the elementary step *CH3CH2I → *CH3CHI + *H on Rh(111) in the presence of 1.9 adsorbed MeCp per nm² (A = 1.57 nm²) was studied in RPBE//rev-vdW-DF2 (remark: not checked against measurements; an adsorbed state may be short-lived), where its reaction energy (each species adsorbed separately) equals 1.00 eV.
A C atom (in CH3; bonded to 3 H, and to Ge of the surface) of reacted Pt(MeCp)Me3 (split into C8H13Pt (on Ge) and CH3 (on Ge)) on bare Ge(100), with buckled dimers (p(2×2)) (coverage 0.78 per nm²) was studied in PBEsol ΔSCF on r2SCAN+rVV10 geometries (remark: not checked against measurements; other products may be lower), where its core-level C 1s binding-energy shift (relative to C bonded to 3 H and Pt in gaseous Pt(MeCp)Me3) equals -0.95 eV.
Within HISS, interstitial H next to interstitial O in β-Ga2O3 (C2/m) (net spin 1 μB at charge +2 and 0 μB at charge +1) (remark: the pair isn't bound at some charges; the host also self-traps holes; such barriers missed their lab check, and real ones can be far lower) is found to have a classical capture barrier from the configuration-coordinate curves (hole capture at charge +1) of 0.01 eV and a Marcus capture barrier (hole capture at charge +1) of 0.02 eV.
HF-mediated Ge–Si bond scission in the SiGe model cluster Ge(SiH3)(OH)F-SiH3 in water (with 3 extra explicit water molecules and 1 M etchant, via an associative route) was studied in r2SCAN-D4/SMD//B3LYP-D4 (remark: this method missed its lab check; in ωB97M-V/SMD it lies below a neighboring minimum, so is no barrier from that side), where its Gibbs energy of the first transition state relative to the separated reactants (Ge-F forms and H transfer, 25 °C) equals 22.9 kJ/mol.
Within ωB97M(2) with measured sublimation enthalpies, the reaction Ni(acac)2(g) + 12 N2O(g) → Ni(s) + 6 CO2(g) + 4 CO(g) + 7 H2(g) + 12 N2(g) (acac: acetylacetonate) (remark: the same calculation in ωB97M-V missed its lab check) is found to have a reaction enthalpy at 298 K of -31.04 eV.
Within r²SCAN, an O atom (bonded to 1 In, 1 Ga and 1 Zn; to 2 In, 1 Ga and 1 Zn without the defect; 3.31 Å from the defect) at an O vacancy (charge 0; the missing O was bonded to 2 In, 1 Ga and 1 Zn; nearest metals Ga at 2.2 Å, Zn at 2.2 Å, In at 2.3 Å, In at 2.6 Å and In at 3.0 Å) in amorphous mixed oxide of indium, gallium and zinc in the atomic proportions 2:1:1 (remark: such values missed their lab check; a learned potential made the glass; includes a lasting rearrangement of the glass) is found to have a quadrupole coupling C_Q of ¹⁷O of 5.41 MHz and a field-gradient asymmetry η of 0.25.
the aqueous cleavage of the Ti-O bond of Ti(OSiH3)2(OH)-OSiH3 (a cluster model of a silicate of Ti) by H2O2 (keeping its O-O bond) (3 further explicit waters, etchant at 1 mol/L, a path on which the metal first binds the new group) was studied in LC-ωPBE-D3(BJ)/SMD//B3LYP-D4 (remark: this method missed its lab check; includes the metal's uptake of water; the metal may hold too few waters; forms with a further bridge, which can be much lower, were left out), where its Gibbs energy of the third intermediate relative to the separated reactants (with the bond whole and a new group other than water on the metal, 25 °C) equals 11.2 kJ/mol, its Gibbs energy of the fourth intermediate relative to the separated reactants (with the bond whole and a new group other than water on the metal, 25 °C) equals 4.6 kJ/mol, its Gibbs energy of the fifth intermediate relative to the separated reactants (with the bond whole and a new group other than water on the metal, 25 °C) equals -0.1 kJ/mol, its Gibbs energy of the fifth transition state relative to the separated reactants (Ti-O breaks, 25 °C) equals 15.2 kJ/mol and its Gibbs energy of the product complex relative to the separated reactants (25 °C) equals 10.4 kJ/mol.
Within LAK on r2SCAN geometries, a Zn atom (bonded to 4 O; 1.83 Å from the defect) at an O vacancy (charge +2; the missing O was bonded to 1 In, 1 Ga and 1 Zn; nearest metals Zn at 1.8 Å, Ga at 2.0 Å, In at 2.6 Å, In at 3.3 Å and In at 3.4 Å) in amorphous In-Ga-Zn oxide (In:Ga:Zn = 3:1:2) (remark: such values missed their lab check; a learned potential made the glass; the structure isn't a minimum in HSE06) is found to have a quadrupole coupling C_Q of ⁶⁷Zn of 14.3 MHz.
An O atom (bonded to 4 In; 2.62 Å from the defect) at an O vacancy holding one H (charge +1; as H on metal; the missing O was bonded to 4 In; nearest metals In at 2.1 Å, In at 2.3 Å, In at 2.5 Å, In at 2.6 Å and Ga at 3.3 Å) in amorphous mixed oxide of indium, gallium and zinc in the atomic proportions 4:1:1 was studied in r²SCAN (remark: not checked against measurements; a learned potential made the glass; without the cell's charged background, about 0.2 eV higher per unit of positive charge; with the core hole its sign may differ), where its initial-state O 1s binding-energy shift (relative to its element's mean in the defect-free film) equals 0.32 eV and its initial-state O 1s binding-energy shift (relative to the same atom without the defect) equals 0.38 eV.
gaseous MoI4 (name: molybdenum tetraiodide) was studied in G0W0@ωB97X-D3(BJ)//ωB97X-D3(BJ) (remark: not checked against measurements), where its binding energy of occupied level 1 (counted from the highest, with levels of like energy grouped) equals 8.2 eV, its binding energy of occupied level 2 (counted from the highest, with levels of like energy grouped) equals 9.5 eV, its binding energy of occupied level 3 (counted from the highest, with levels of like energy grouped) equals 9.7 eV, its binding energy of occupied level 4 (counted from the highest, with levels of like energy grouped) equals 10.7 eV, its binding energy of occupied level 5 (counted from the highest, with levels of like energy grouped) equals 11.0 eV and its binding energy of occupied level 6 (counted from the highest, with levels of like energy grouped) equals 11.4 eV.
Within rev-vdW-DF2, the reaction Ru(C2H5)Cp(CO)2* → Ru(C2H5)(CO)2* + (Cp)* on Ru(10-15) precovered with 11.8 H per nm² (A = 1.69 nm²) (remark: this method missed its lab check on clean surfaces' barriers; the barrier may be too high, as the path starts above the reactants' lowest state; DFT didn't follow the whole path; it binds differently on the clean surface; the clean surface's value is doubtful) is found to have an energy of the transition state less that on the clean surface, both relative to the gas of 1.79 eV.
a V_N–2H complex near the interface of Si3N4 on the polar GaN faces (amorphous Si3N4 on GaN(000-1) (N face), interface no. 2, 1.4 Å from the interface into the Si3N4) was studied in r²SCAN (remark: one site in one model; the passivant doesn't stay bonded at the defect; not checked against measurements), where its binding energy (positive if bound) relative to 2 separate atoms of interstitial H 1.8 Å into the amorphous Si3N4 (Fermi level at the VBM of GaN) equals -2.14 eV.
A surface Ti atom (bonded to 3 N, and to O of the adsorbate; 0.7 Å above the adsorbate-free surface's top heavy atom) beside intact adsorbed OH on TiN(111) with NH adsorbed at 100% of the lattice positions that the next N atoms would occupy (θ = 1.08 nm⁻²) was studied in r2SCAN+rVV10 (remark: an idealized termination; a bond of the surface opens), where its bond length Ti-N equals 1.91 Å and its bond length Ti-O (to the adsorbate) equals 1.82 Å.
Zn_3/c-TaN(100) (clean surface, distorted cubic substrate) (unreacted with the surface) was studied in r2SCAN+rVV10 (remark: this method missed its lab check; the slab's magnetism may be an artefact; a soft, vacancy-free slab, unlike the real crystal), where its energy of the heaped or upright form less the flat-lying form equals 0.70 eV.
Within r2SCAN on r2SCAN+rVV10 geometries, a Cl atom (in Cl3Ti; bonded to Ti, and to Zr of the surface) of the adsorbed product of the step TiCl3* → TiCl2* + Cl* (earlier: TiCl4 dissociates at its bond to Cl) on clean (-111) face of ZrO2 in the monoclinic phase (θ = 0.75 nm⁻²) (remark: the product may have lower forms) is found to have a Bader charge of Cl (ground state) of -0.62 e, a Bader charge of Cl (with the core hole, counting its charge) of 0.05 e and an adsorbate's gain of Bader electrons with the core hole (which overstates the charge transfer) of 0.24.
heavily iodine-doped β-Ga2O3 (C2/m) with dopants occupying 5.56% of the oxygen sites (3.2×10²¹ atoms/cm³) (neutral dopant array, 3 Ga nearest neighbours (1 tetrahedral), unrelaxed cell (undoped r2SCAN lattice), SOC off) was studied in r²SCAN (remark: the same calculation in HSE06 missed its lab check), where its rise of the absorption edge (undoped host with as many electrons in rigid bands) equals 1.910 eV, its optical effective mass (undoped host with as many electrons in rigid bands) equals 0.593 m_e and its unscreened plasma energy (undoped host with as many electrons in rigid bands) equals 2.72 eV.